First-principles data

crystal	symmetry	case	method	remark	result	experiment
NaLiZnSnS4	I-4	-	HSE06	-	calculated smallest direct gap 2.76 eV	-
(101) BaSrScGaSnO3 surface	P4/nmm	-	PBEsol	-	vacuum work function 2.86 eV	-
LiSc2Ti2N5	P4_1	ion: Cu, by: interstitial, directions: 1	HSE06 (on a learned potential's structures, which DFT didn't relax again where its forces were small, with any size correction from that potential's own relaxations, and in HSE06's lattice)	-	copper interstitial migration energy along the most favorable pathway (HSE06) 3.10 eV	-
YMgInS4	P4_122	-	r2SCAN+rVV10	-	E_form -1.60 eV atom⁻¹	-
Cs2LiScCl6	Fm-3m	-	r2SCAN	-	electronic part of the relative permittivity at the r²SCAN level 3.03	-
(210) Ca4Bi2Se surface	Fd-3m	-	r2SCAN	-	surface energy γ 0.51 J/m^2	-
FeNi3	Cmmm	-	r2SCAN	-	magnetic moment per atom 1.28 μ_B/atom	Fe0.25Ni0.75 (Pm-3m): saturation moment per atom = 1.22 μB (single crystal, 300 K, atomically ordered, volume magnetization)
NaHoGe2Te4	Pm	-	r2SCAN+rVV10	-	mass density 5.94 g/cm^3; energy relative to the most stable decomposition products 35 meV/atom	-
(110) ordered In0.5Al0.5Bi surface	I-42d	-	r2SCAN+rVV10	-	ionization potential 4.40 eV	-
SnTe3	C2/m	-	r2SCAN+rVV10	-	volume 32.8 A^3/atom	-
YSc2SbO7	Cmcm	point defect Cl_i	r2SCAN, against HSE06's band edges	-	E_C − E_D 3.12 eV; E_A − E_V 2.68 eV; distance of the deepest charge transition level from the closer band edge 2.66 eV	-
(110) Mg4MnTaN6 surface	Cm	-	r2SCAN	may be polar	surface energy γ 1.81 J/m^2	-
La3MoO7	P212121	-	r2SCAN+U	-	shear modulus μ 59 GPa; modulus of elasticity 151 GPa	-
(10-17) KLaTe2 surface	R-3m	-	r2SCAN+rVV10	-	surface energy γ 0.44 J/m^2	-
CsSc10Hf4Te24	C2/m	-	r2SCAN+rVV10	-	volume 33.6 A^3/atom	-
In2Se5	C2/c	-	r2SCAN+rVV10	-	surface energy weighted by Wulff facet area fractions 0.23 J/m^2; Wulff area ratio A_{hkl}/A_total for the dominant form 41 %; flatness of the equilibrium crystal shape 2.01; equilibrium crystal shape (ECS) elongation 1.43; Wulff shape sphericity Ψ 0.74; E_form (5 nm NP) -0.390 eV atom⁻¹	-